Calculated properties

reaction Mo(C2H5)Cp2Cl* → Mo(C2H4)Cp2Cl* + H* on Mo(110) by optB88-vdW//rev-vdW-DF2 (remark: this method puts whole depositions too far uphill) → reaction energy with each species adsorbed separately -0.97 eV
the reaction acac* + NH3* → Hacac* + NH2* on Rh(111), Hacac: acetylacetone (enol), acac: acetylacetonate by r2SCAN+rVV10//rev-vdW-DF2 (remark: not checked against measurements; the slab's lower magnetic state isn't used) → reaction energy with each species adsorbed separately 0.23 eV
the reaction Al(CH3)Cl* → AlCl* + CH3* on Al-terminated RuAl(100) by rev-vdW-DF2 (remark: this method puts whole depositions too far uphill) → reaction energy with each species adsorbed separately 0.35 eV
bare Ru(0001) surface, reaction Ru(EtCp)2 → C14H17Ru* + H* (by C-H scission; Ru(EtCp)2 = bis(ethylcyclopentadienyl)ruthenium) at a full inhibitor layer of butylamine (bound by BuNH2 → C4H10N* + ½ H2; 2.5 per nm²), less one molecule per cell,, 1.57 nm² cell by optB88-vdW//r2SCAN+rVV10 (remark: not checked against measurements; the inhibitors move aside, over an unknown barrier) → reaction energy to the adsorbed products, relative to the separated reactants -2.45 eV
α-cristobalite SiO2(101) with 4.9 single silanols per nm², etch step (*O)3Zr(OH) + HF(g) → (*O)3ZrF + H2O(g) (HF replacing OH; Zr in place of the reacting Si atom), 1.63 nm² cell by HSE06-D3(BJ)//r2SCAN+rVV10 (remark: not checked against measurements) → reaction energy from separated reactants to separated products -0.52 eV, relative energy of the adsorbed product state (separated reactants = 0) -1.20 eV, energy required to desorb the volatile reaction product 0.69 eV
elementary step CH$_3$CHCH* + * → CH$_3$CCH* + H* on Ir(111) by r2SCAN+rVV10//rev-vdW-DF2 (remark: not checked against measurements) → reaction energy with each species adsorbed separately -0.58 eV